Simulation summary

Task: estimate the r2SCAN+U result for KCoO2 (space group Pna21).
Answer: ρ_calc 3.54 g/cm3 and decomposition energy ΔE_d (compound minus competing phases) 25 meV atom⁻¹
In the lab, KCoO2 (tetragonal, P4/nmm) shows a density of 3.65 g/cm³ (powder, directly measured, not X-ray density).

Task: estimate the r2SCAN+rVV10 result for KCaCl3 (space group R3c).
Answer: ρ_calc 2.13 g/cm3, decomposition energy ΔE_d (compound minus competing phases) 23 meV atom⁻¹ and cohesive energy 4.03 eV per atom
Experimentally, KCaCl3 (chlorocalcite, Pnma) has a density of 2.155 g/cm³ (X-ray cell).

Task: estimate the r2SCAN+rVV10 result for CsMn4AsSe3 (space group Amm2).
Answer: ρ_calc 4.22 g/cm3, decomposition energy ΔE_d (compound minus competing phases) 35 meV atom⁻¹ and cohesive energy 3.77 eV per atom

Q: What does r2SCAN+rVV10 give for CsTl4Sr2I9 (space group Cm)?
A: The ρ_calc is 5.41 g/cm3, the decomposition energy ΔE_d (compound minus competing phases) is 29 meV atom⁻¹ and the cohesive energy is 3.00 eV per atom.

Q: What does HSEsol give for KNa2Hg3Sb3 (space group P-62m)?
A: The ρ_calc is 6.07 g/cm3 and the decomposition energy ΔE_d (compound minus competing phases) is 79 meV atom⁻¹.

Q: What does r2SCAN meta-GGA give for ScTi4C4N (space group I4/mmm)?
A: The ρ_calc is 4.77 g/cm3, the cohesive energy is 6.98 eV per atom and the Fermi-level density of states is 0.12 per eV per atom.

Q: What does r2SCAN+rVV10 give for AgBiO3 (space group R-3)?
A: The ρ_calc is 8.41 g/cm3, the decomposition energy ΔE_d (compound minus competing phases) is 72 meV atom⁻¹, the cohesive energy is 3.56 eV per atom and the Fermi-level density of states is 0.17 per eV per atom.
As measured, it has a density of 8.18 g/cm³ (ilmenite-type, 296 K, from unit cell, neutron powder diffraction).

Q: What does r2SCAN+rVV10 give for Cs2AgRhCl6 (space group P-3m1)?
A: The ρ_calc is 4.15 g/cm3, the decomposition energy ΔE_d (compound minus competing phases) is 13 meV atom⁻¹ and the cohesive energy is 3.34 eV per atom.

Q: What does r2SCAN+rVV10 give for Hf5Sn2Te2Se10 (space group Pm)?
A: The ρ_calc is 6.90 g/cm3, the decomposition energy ΔE_d (compound minus competing phases) is 61 meV atom⁻¹ and the cohesive energy is 5.03 eV per atom.

Task: estimate the rev-vdW-DF2 result for ZrI (space group P4/nmm).
Answer: ρ_calc 5.90 g/cm3, decomposition energy ΔE_d (compound minus competing phases) 293 meV atom⁻¹ and Fermi-level density of states 0.42 per eV per atom

Q: What does DFT (PBE) give for CuGaCl4 (space group P-42c)?
A: The ρ_calc is 2.78 g/cm3, the decomposition energy ΔE_d (compound minus competing phases) is -26 meV atom⁻¹ and the cohesive energy is 2.92 eV per atom.

Q: What does r2SCAN meta-GGA give for AgAlS2 (space group P3m1)?
A: The ρ_calc is 4.50 g/cm3, the decomposition energy ΔE_d (compound minus competing phases) is 74 meV atom⁻¹ and the cohesive energy is 3.93 eV per atom.
In experiments on AgAlS2 (chalcopyrite, I-42d), the density is 3.94 g/cm³.